optB86b-vdW on r²SCAN geometries gives dissolved Li in Nb2N [P-31m] (rich limits set by the pure elements or spontaneous vacancies, ignoring other compounds) (remark: the same calculation in r2SCAN missed its lab check) an equilibrium Ea for Nb-vacancy-assisted diffusion from the ground-state site, Nb-rich of 5.82 eV and an equilibrium activation energy Q for diffusion via Nb vacancies in the N-rich limit, measured from its lowest-energy site of 4.24 eV.